Calculations on a Si atom (bonded to 1 H at 1.71 Å and 4 Si at 2.33 to 2.51 Å; bonded to the added H; 8.1 Å into the Si from the interface) at interstitial H (charge -1; 9.1 Å into the Si from the interface) in a stack of atomistic model 2 of SiO2 on the (001) surface of silicon with r2SCAN ΔSCF on HSE06 geometries (remark: atoms' shifts narrowly missed their lab check; one small model of the interface; the frozen core made Si's shifts 12% too large in test molecules) yield a core-level Si 2p binding-energy shift (relative to the mean line inside the Si without the defect) of -0.47 eV.